Computed values

compound  space group  system  functional  remark  result
hydrogen-passivated (2×1) reconstruction of the silicon (001) surface, outside the reaction site  -  reaction Si2H5* → SiH* + SiH4(g) (elimination from an adsorbed fragment; the group's SiH3 leaves with one of its own H atoms) at the two atoms of one dimer (Si-Si2H5 and Si-H), A = 2.36 nm² per surface cell  HSE06-D3(BJ)//r2SCAN+rVV10  not checked against measurements  forward activation energy 1.79 eV; reverse activation energy from the adsorbed products 0.04 eV; overall kinetic barrier for reaction and desorption (largest cumulative climb between any state and a later one) 2.08 eV
amorphous In-Ga-Zn oxide (In:Ga:Zn = 1:1:2)  -  Zn atom (bonded to 4 O; 2.34 Å from the defect) at interstitial H (charge -1; as a hydroxyl; nearest metals Zn at 2.3 Å, In at 2.5 Å, In at 2.8 Å, Zn at 2.8 Å and Ga at 3.1 Å)  LAK on r2SCAN geometries  such values missed their lab check; a learned potential made the glass; it may ionize in a larger cell; metals trap two of the electrons, and in HSE06 such forms are almost never as stable as charge +1; includes a lasting rearrangement of the glass  ⁶⁷Zn quadrupole coupling constant (C_Q) -7.7 MHz
H transfer from NH$_3$* to hfac* to form Hhfac* and NH$_2$* on the Ru(0001) surface  -  Hhfac: hexafluoroacetylacetone (enol), hfac: hexafluoroacetylacetonate  rev-vdW-DF2  not checked against measurements  Δ$_r$E for separately adsorbed species 0.29 eV
pristine TiN(100)  -  reaction [C2HN3]H* + RuO4 → [C2HN3]ORuO2(OH)* at a full inhibitor layer of 1,2,4-triazole (bound by triazole → C2H2N3* + ½ H2; 5.6 per nm²), A = 1.78 nm² per cell  optB88-vdW//r2SCAN+rVV10  not checked against measurements  E$_{TS}$ − E(separated reactants) 1.01 eV; surface reaction barrier starting from the adsorbed state 1.55 eV; reaction energy with the products still adsorbed, referenced to the separated reactants -1.62 eV
low quartz (silicon(IV) oxide)  -  complex formed by a F-on-O substitution and a F-on-O substitution, global-minimum configuration found for each charge state  HSE06  not checked against measurements  ΔE^f (q = 0, hydrostatic, ΔV/V$_0$ = -1.5%) 30 meV; ΔE^f (q = 0, hydrostatic, ΔV/V$_0$ = +1.5%) -24 meV; change in defect formation energy at -2% biaxial strain in the (001) plane for charge state 0 49 meV; strain-induced shift in formation energy for the lowest-energy defect orientation, uniaxial stress along [100], -1% strain, q = 0 -16 meV; strain-induced shift in formation energy for the lowest-energy defect orientation, uniaxial stress along [100], +1% strain, q = 0 -60 meV
supported Sb_6 cluster on bare GaN(10-10)  -  without surface reaction  HSE06+D3(BJ)//r2SCAN+rVV10  the same calculation in r2SCAN+rVV10 missed its lab check; a larger cell may hold a lower, longer shape; the flat form isn't level  energy of the heaped or upright form less the flat-lying form -0.53 eV
WO$_2$I on Si-terminated tetragonal WSi$_2$(112)  -  -  r2SCAN+rVV10//rev-vdW-DF2  the same calculation in rev-vdW-DF2 missed its lab check on binding energies  harmonic free energy of adsorption at 10 Pa and 200 °C -3.94 eV; harmonic free energy of adsorption at 10 Pa and 300 °C -3.63 eV; harmonic free energy of adsorption at 10 Pa and 400 °C -3.32 eV
indium monoarsenide  -  Al interstitial  r2SCAN+rVV10  this charge state isn't settled  Bader charge on Al for defect charge state q = +3 2.00 e
BaIr$_2$In$_9$  #191  DFT-r2SCAN optimised crystal structure  r2SCAN + Boltzmann transport with a constant mean free path  this method missed its lab check  n$_H$(295 K) from the magnitude of the mean Hall coefficient 0.546 ×10²² cm⁻³; μ$_H$/λ at 295 K (mean free path λ in nm) 2.65 cm² V⁻¹ s⁻¹
gas-phase reaction Fe(dmamp)3 → Fe(dmamp)2 + dmamp  -  dmamp: 1-dimethylamino-2-methyl-2-propoxo  r2SCAN-D4//PBE0-D3(BJ)  not checked against measurements; a ground state's spin is unsure  bond dissociation enthalpy at 298 K 261.4 kJ mol⁻¹
the reaction MoCp(CO)2(NO)* → MoCp(CO)(NO)* + CO* on Mo(321) precovered with 1.8 (Cp) per nm²  -  1.67 nm² cell  harmonic transition-state theory on r2SCAN+rVV10//rev-vdW-DF2  the same calculation in rev-vdW-DF2 missed its lab check on clean surfaces' barriers; may be too fast, as any rise to the separated fragments isn't counted  decadic logarithm of the reactive sticking coefficient at 300 °C in the absence of blocking by the layer 0.0
SiIOC(CH$_3$)(CHC(CH$_3$)(O)) adsorbed at the Si-terminated (111) face of CoSi$_2$  -  -  rev-vdW-DF2  this method missed its lab check  E$_f$ vs. CH$_4$(g), H$_2$O(g), SiH$_4$(g), HI(g) and H$_2$(g) 2.39 eV